Calculations on a lone copper adatom at a B step on Cu(111) whose edge has antimony in every second site with r²SCAN+rVV10 (remark: this method missed its lab check on metal adatoms; the added element's arrangement is assumed; one such structure, met by chance) yield an adsorption energy from the free atom, once it has entered or rearranged the surface of -3.859 eV.

With r²SCAN+rVV10, we obtain for a lone aluminum adatom at a B step on Al(111) whose edge has antimony in every second site (remark: this method missed its lab check on metal adatoms; the added element's arrangement is assumed; one such structure, met by chance) an adsorption energy from the free atom, once it has entered or rearranged the surface of -4.276 eV.

With DFT (PBEsol), we obtain for the Mo monomer on Ta(110) with a quarter of the first-layer atoms replaced by Co (remark: the same calculation in r2SCAN+rVV10 missed its lab check on metal adatoms; the added element's arrangement is assumed; one such structure, met by chance) an adsorption energy from the free atom, once it has entered or rearranged the surface of -6.252 eV.

With r²SCAN+rVV10, we obtain for a lone iridium adatom at a B step on Ir(111) whose edge has copper in every second site (remark: this method missed its lab check on metal adatoms; the program warned about an electronic state; the added element's arrangement is assumed; one such structure, met by chance) an adsorption energy from the free atom, once it has entered or rearranged the surface of -7.526 eV.

Calculations on a single Cu adatom on two layers of pseudomorphic Ag on W(110) with r²SCAN+rVV10 (remark: this method missed its lab check on metal adatoms; a lower site may have been missed; probably depends on the cell's size; the added element's arrangement is assumed; one such structure, met by chance) yield an adsorption energy from the free atom, once it has entered or rearranged the surface of -2.956 eV.

Calculations on a single Ru adatom at a B step (with a triangular microfacet) of Ru(0001), with Sb in every third edge site with DFT (PBEsol) (remark: the same calculation in r2SCAN+rVV10 missed its lab check on metal adatoms; functionals disagree on its spin; the added element's arrangement is assumed; one such structure, met by chance) yield an adsorption energy from the free atom, once it has entered or rearranged the surface of -7.546 eV.

Calculations on a single Ru atom adsorbed on the Co(0001) surface at 1/4 ML C coverage with RPBE (remark: the same calculation in r2SCAN+rVV10 missed its lab check on metal adatoms; the added element's arrangement is assumed; one such structure, met by chance) yield an adsorption energy from the free atom, once it has entered or rearranged the surface of -6.490 eV.

With rev-vdW-DF2, we obtain for a single silicon atom on the clean, distorted (100) face of cubic TaN (remark: not checked against measurements; a soft, vacancy-free slab, unlike the real crystal; one such structure, met by chance) an adsorption energy from the free atom, once it has entered or rearranged the surface of -4.538 eV.

Calculations on the Ru monomer on Mo(110) with a quarter of the first-layer atoms replaced by Pb with r²SCAN+rVV10 (remark: this method missed its lab check on metal adatoms; the added element's arrangement is assumed; one such structure, met by chance) yield an adsorption energy from the free atom, once it has entered or rearranged the surface of -6.703 eV.

With DFT (PBEsol), we obtain for a single Ru adatom on one pseudomorphic layer of Cu grown on Rh(111) (remark: the same calculation in r2SCAN+rVV10 missed its lab check on metal adatoms; functionals disagree on its spin; the added element's arrangement is assumed; one such structure, met by chance) an adsorption energy from the free atom, once it has entered or rearranged the surface of -6.027 eV.

With rev-vdW-DF2, we obtain for an adsorbed W monomer on clean W2N(001) in the tetragonal β-Mo2N-type phase (remark: the same calculation in r2SCAN+rVV10 missed its lab check on metal adatoms; the surface is metastable, as it has a lower form; one such structure, met by chance) an adsorption energy from the free atom, once it has entered or rearranged the surface of -7.756 eV.

With r²SCAN+rVV10, we obtain for Ru_1 on clean InP(110) (remark: this method missed its lab check on metal adatoms; one such structure, met by chance) an adsorption energy from the free atom, once it has entered or rearranged the surface of -4.219 eV.

Calculations on an isolated Cu adatom on F-covered Si(111) (F bound 1:1 to the top-layer Si atoms) with r²SCAN+rVV10 (remark: this method missed its lab check on metal adatoms; may depend on the cell and k-mesh; an idealized termination; one such structure, met by chance) yield an adsorption energy from the free atom, once it has entered or rearranged the surface of -2.231 eV.

With r²SCAN+rVV10, we obtain for a single Pt adatom on Pt(111) with a quarter monolayer of O (remark: this method missed its lab check on metal adatoms; the program warned about an electronic state; the added element's arrangement is assumed; one such structure, met by chance) an adsorption energy from the free atom, once it has entered or rearranged the surface of -4.849 eV.

Calculations on one fluorine atom adsorbed on a graphene sheet with r²SCAN+rVV10 (remark: not checked against measurements; one such structure, met by chance) yield an adsorption energy from the free atom, once it has entered or rearranged the surface of -1.543 eV.

Calculations on a single Mo adatom on Ag(110) with r²SCAN+rVV10 (remark: this method missed its lab check on metal adatoms; one such structure, met by chance) yield an adsorption energy from the free atom, once it has entered or rearranged the surface of -2.813 eV.